DFT results

Within r2SCAN+rVV10, a free-standing HfO2 slab (parent phase: monoclinic P21/c, orientation: (110), cation layers: 8) (with 3 adsorbed HCl per face in a 38 Å² surface unit cell) (remark: not checked against measurements; some molecules are loosely bound and turn easily; sensitive to the arrangement of H) is found to have a magnitude of the difference between its faces' vacuum levels of 0.04 eV and a change in ionisation energy from the bare film (from the bulk band edge, mean of both faces) of 2.60 eV. Within PBEsol on r2SCAN+rVV10 geometries, a free-standing (111) film of 5 cation layers cut from monoclinic (P21/c) Hf0.5Zr0.5O2 (Hf and Zr in alternate planes, with 2 × (O replaced by NH) on each face per 49 Å² cell) (remark: not checked against measurements; sensitive to the arrangement of H) is found to have a magnitude of the difference between its faces' vacuum levels of 0.01 eV. an unsupported 6-cation-layer (100) slab cleaved from ferroelectric o-ZrO2 (Pca21) (polar axis along c, 3 H2O adsorbed on each surface per 26 Å² cell) was studied in r2SCAN+rVV10 (remark: not checked against measurements; some molecules are loosely bound and turn easily; sensitive to the arrangement of H), where its magnitude of the difference between its faces' vacuum levels equals 0.04 eV and its change in ionisation energy from the bare film (from the bulk band edge, mean of both faces) equals -1.23 eV.